Simulation summary

## clean TiN(100) surface, bis(cyclopentadienyl)dihydridomolybdenum adsorbed on a full inhibitor layer of acetic acid (bound by AcOH → C2H3O2* + ½ H2; 5.6 per nm²), 1.78 nm² cell
rev-vdW-DF2//r2SCAN+rVV10 results
remark: not checked against measurements
adsorption energy for molecular (undissociated) adsorption, negative if favorable: -0.42 eV

## SiO2 on Si0.5Ge0.5(001) strained to Si, Si dangling bond (backed by two Si and one Ge) (charge 0; spin moment 1 μB; 0.8 Å into the Si0.5Ge0.5 from the interface; nearest its centre are Si at 0.0 Å, Si at 2.4 Å and Ge at 2.4 Å) in a stack
PBEsol on HSE06 geometries results
remark: atoms' shifts narrowly missed their lab check; one small model of the interface; the alloy is an ordered stand-in
defect-induced Si 2p BE shift in the initial-state approximation (one atom, 0.0 Å from the defect center): 0.19 eV
initial-state Si 2p core-level shift (CLS) in binding energy due to the defect for a single atom at 2.4 Å from its centre (lower in value of 2 inequivalent sites there): -0.01 eV
defect-induced initial-state Si 2p binding-energy shift for one atom 2.4 Å from the defect center (higher-valued of 2 site types at that distance): 0.05 eV
defect-induced Ge 2p BE shift in the initial-state approximation (one atom, 2.4 Å from the defect center): 0.02 eV
defect-induced O 1s BE shift in the initial-state approximation (one atom, 3.3 Å from the defect center): 0.00 eV
defect-induced O 1s BE shift in the initial-state approximation (one atom, 3.4 Å from the defect center): -0.01 eV

## elemental silicon-I, substitutional Cd, in its lowest form at each charge
HSE06 hybrid DFT results
defect relaxation volume in charge state -1 at EF = E_VBM: 10.1 Å3
relaxation volume in charge state -1 with the Fermi level at the conduction band minimum: 13.0 Å3
gradient of formation energy against tensile biaxial strain, (001) plane, charge -1, p-type limit (EF at VBM): -78 meV/%
rate of change of the formation energy with uniaxial-stress tensile strain along [110], q = -1, Fermi energy at the valence band edge, lowest value over orientations: -63 meV/%
formation energy change per unit tensile strain under [110] uniaxial stress, highest value over orientations, q = -1, EF at the valence band maximum: -10 meV/%

## amorphous indium gallium zinc oxide with an atomic ratio of In:Ga:Zn = 2:3:1, O atom (bonded to 2 In and 1 Ga; 3.05 Å from the defect) at an O vacancy holding two H (charge +2; as one H on metal and a hydroxyl; the missing O was bonded to 2 In, 1 Ga and 1 Zn; nearest metals Ga at 1.8 Å, In at 2.2 Å, Zn at 2.5 Å, In at 2.5 Å and In at 3.6 Å)
LAK on r2SCAN geometries results
remark: such values missed their lab check; a learned potential made the glass
¹⁷O quadrupole coupling constant (C_Q): 5.83 MHz